Calculated properties

[hybrid DFT (HSE06)] Au4Pd3(010) surface [Immm, No. 71], 3.9-Å-thick slab: work function = 5.05 eV
[r2SCAN+SOC] Pt2NiZn [I4/mmm], (100) surface, 3.9 Å film: work function = 5.06 eV
[WC] BiAu4Pd5(110) surface [P4/mmm, No. 123], 9.5-Å-thick slab (remark: doubtful): work function = 5.02 eV
[DFT (r2SCAN)] Ag2CaGe2(100) surface [I4/mmm, No. 139], 6.4-Å-thick slab: work function = 4.01 eV
[DFT (r2SCAN)] ZnTi2Zr3, (110) film, ≈9-Å-thick layer: work function = 3.98 eV
[hybrid DFT (HSE06)] IrLaGeN, (100) film, ≈10-Å-thick layer with the outermost Ir substituted by Co, indices in the ordered crystal's lattice basis (remark: doubtful: the cells may be in different spin or electronic states, so their differences needn't come from the stated change): work function = 2.76 eV
[r2SCAN+D3(BJ)-ATM] ordered Na0.5Li0.5TaS2(10-10) surface [P-3m1, No. 164], 11.6-Å-thick slab: work function = 4.50 eV
[r2SCAN+rVV10] Cu2CoSc3(110) surface [P4/mmm, No. 123], 8.9-Å-thick slab: work function = 3.72 eV
[DFT (PBEsol)] ZrSe3, Sb_Se defect (3-fold site) in a sheet, doped with 16.7% antimony (remark: doubtful: the cells may differ in a second way, such as a distortion that only some of them made, so their differences needn't come from the stated change): work function = 5.14 eV
[DFT (r2SCAN)] Zn4Rh5Si(101) surface [P4/mmm, No. 123], 5.8-Å-thick slab: work function = 4.34 eV
[DFT (LDA)] Ni2PtRu(110) surface [P4/mmm, No. 123], 11.2-Å-thick slab: work function = 5.48 eV
[TM] Ti2Cr [I4/mmm], (101) surface, 5.8 Å film: work function = 3.46 eV
[DFT (LDA)] ReWO6 [Amm2, No. 38], sheet, 2-layer stack (remark: doubtful): work function = 6.08 eV
[hybrid DFT (HSE06)] AlCu2Pt(100) surface [I-4m2, No. 119], 3.7-Å-thick slab: work function = 4.54 eV
[hybrid DFT (HSE06)] Mo6W5Ta(001) surface [Immm, No. 71], 20.1-Å-thick slab: work function = 4.72 eV
[optB88-vdW] Zn2NiSc3(010) surface [Cmmm, No. 65], 13.7-Å-thick slab: work function = 3.46 eV
[DFT (r2SCAN)] Mo4TaTi(010) surface [Cmmm, No. 65], 19.1-Å-thick slab: work function = 3.93 eV
[optB88-vdW] W3Nb2Ta(101) surface [P4/mmm, No. 123], 12.2-Å-thick slab: work function = 4.02 eV
[DFT (PBEsol)] Cu2GeTe3(010) surface [Imm2, No. 44], 18.8-Å-thick slab: work function = 4.61 eV
[DFT (r2SCAN)] In3Ir(110) surface [Pnma, No. 62], 5.5-Å-thick slab: work function = 4.27 eV
[PBEsol+SOC] Ni3CoFe2(11-20) surface [P-3m1, No. 164], 3.7-Å-thick slab: work function = 4.46 eV
[r2SCAN+D3(BJ)-ATM] ZnIr6Ti5(001) surface [Immm, No. 71], 12.3-Å-thick slab: work function = 4.66 eV
[DFT (r2SCAN)] PdV(001) surface [P4/nmm, No. 129], 11.9-Å-thick slab: work function = 4.83 eV
[r2SCAN+rVV10] LaScCu4 [P6/mmm], (10-10) surface, 14.6 Å film: work function = 4.03 eV